Simulation summary

Q: What does r2SCAN, from the elastic constants give for BaAl12O19 (space group P63mc)?
A: The longitudinal sound speed of a polycrystal is 9.43 km/s, the shear sound speed of a polycrystal is 5.49 km/s and the Debye temperature from the elastic constants is 857 K.

Task: estimate the r2SCAN+U result for CdCrIO6 (space group #149).
Answer: largest atomic moment 2.39 μB, magnetisation 0.00 T and lead of parallel spins over the best other order -9 meV per magnetic atom

Q: What does phonons alone in r2SCAN, at 300 K give for CaNiSi2 (space group Cmcm)?
A: The mean free path of electrons at 300 K in r2SCAN is 7.5 nm.

Task: estimate the r²SCAN result for a (11-2)-oriented surface of Bi14WO24 (space group #1).
Answer: surface energy 0.25 J/m2

Q: What does Boltzmann equation in r2SCAN+U give for BiFeO4 (space group #109) (remark: without scattering by spins)?
A: The ratio of the lattice thermal conductivity in r2SCAN+U at 300 K in the best direction to that in the worst is 1.23, the lattice thermal conductivity in r2SCAN+U at 300 K in the worst direction is 10.45 W/(m K) and the mean lattice thermal conductivity at 300 K by the Boltzmann equation in r2SCAN+U is 11.23 W/(m K).

Q: What does r2SCAN+rVV10 give for a (11-20)-oriented surface of ordered CdTe0.8S0.2 (space group #160)?
A: The ionization energy is 5.61 eV.

Task: estimate the r2SCAN+rVV10 result for Si8Te7Se (space group R3m).
Answer: shear modulus 37 GPa and Young's modulus 85 GPa

Q: What does r²SCAN give for a (110)-oriented surface of Li3YMg4 (space group #123)?
A: The surface energy is 0.76 J/m2.

Q: What does rev-vdW-DF2 give for HfSeI (space group #131)?
A: The net magnetic moment is 0.00 μB/atom.

Task: estimate the r²SCAN result for a (110)-oriented surface of OsAl (space group #221).
Answer: surface energy 2.65 J/m2

Task: estimate the r²SCAN result for a (10-12)-oriented surface of Fe2Co3Ge (space group #164).
Answer: work function 4.79 eV

Task: estimate the r²SCAN result for a (211)-oriented surface of Al2GeTe (space group #122).
Answer: surface energy 0.74 J/m2

Task: estimate the r²SCAN result for a (10-11)-oriented surface of CaMgTl (space group #189).
Answer: surface energy 0.76 J/m2

Task: estimate the r2SCAN's bands fitted to HSE06's (with spin-orbit coupling) result for PbCu2O2 (space group #15) (temperature: 900, bands: hse06, carriers: holes, doping: 19).
Answer: band gap of the bands used, in HSE06 with spin-orbit coupling 1.72 eV

Q: What does r2SCANh give for MgCdSi2P4 (space group I-4)?
A: The computed band gap is 2.19 eV.

Task: estimate the HSE06 result for CuMg2GaS4 (space group Pmn21).
Answer: volume 20.9 Å³/atom